DFT results

Calculations on the Ir interstitial in alpha-Al$_2$O$_3$ (0 charge state, S = 1/2, symmetry close to C1) with DD-PBE0 on HSE06 geometries (remark: this charge is never the stable one) yield a net unpaired spin on all aluminum atoms combined of -0.02 electrons, a net unpaired spin on all iridium atoms combined of 0.77 electrons and a net unpaired spin on all oxygen atoms combined of 0.24 electrons.